Calculations on I1 O6 Si3 [#166] with G0W0 with the Bethe-Salpeter equation (from r2SCAN) yield a computed G0W0+BSE optical gap of 2.13 eV, a G0W0-BSE energy of the first direct exciton of 2.13 eV and a first singlet exciton binding energy using G0W0 levels of 2.87 eV.